Computed values

CoRe2O8 (cobalt rhenium oxide) (#164) by OFR2 -> D(E) averaged from about 0.4 eV below to about 0.4 eV above EF 0.233 states/eV per atom, electron spin polarization in an energy window around EF -99.88 %, highest spin magnetic moment among all atomic sites 2.588 Bohr magnetons
LaPtGe3 (lanthanum platinum germanide) (#107), (100) surface plane, film 9.0 angstroms in thickness by r²SCAN -> surface energy 0.82 J/m²
intermetallic Hf2ZrTi3Sn3 (#38) by PBEsol -> enthalpy of formation -0.45 eV/atom
intermetallic Y3Au4Ga2(001) slab (#12), film 7.7 angstroms in thickness by PET-MAD-S 1.6 (machine-learned potential) -> surface energy 1.12 J/m²
HgZn4Te5 (Imm2), (100) surface, 8.7 Å film by HSE03 -> valence band maximum below the vacuum level 5.58 eV
Ba3ZrRu2O9 (P63/mmc), Cl substituting for O (next to 2 Ru), 1 in 18 by MACE-MPA-0 (machine-learned potential) -> substitutional energy 1.61 eV
SiAs2, neutral Si-site vacancy (V_{Si}) (site 2 of 2) in a sheet, simulation box of 48 atoms by HSE06 -> valence band maximum below the vacuum level 5.74 eV
Mg2ZrTiO6 (magnesium zirconium titanium oxide) (#99), vanadium substituting for Ti, 1 out of 4 by PBEsol -> substitutional energy 2.21 eV
intermetallic MnAu7 (#12), Mo substituting for Mn (Mo_{Mn}), 1 out of 4 by PBEsol -> a-axis length 5.781 angstrom, cell length b 5.774 angstrom, unit-cell edge length c 8.520 angstrom, average of the 12 shortest interatomic distances from the doping site 2.843 angstrom, volume change per atom 0.161 %
Ca2FeReO6 (calcium iron rhenium oxide) (#14), (010) surface plane, film 5.5 angstroms in thickness by vdW-DF2 -> net magnetic moment μ 0.30 μB per atom
Cu2ZnGeTe4 (I-42m), Ag substituting for Cu, 1 in 8 by r²SCAN -> a-axis length 6.056 angstrom, unit-cell edge length c 12.05 angstrom, average of the 4 shortest interatomic distances from the doping site 2.721 angstrom, volume change per atom 1.497 %
Y4InSe3 (yttrium indium selenide) (#139), neutral interstitial H (H_{i}), 32-atom host supercell, chemical potentials taken from the elemental phases by BEEF-vdW (remark: doubtful: it includes the strain energy of another functional's geometry) -> E_f 0.35 eV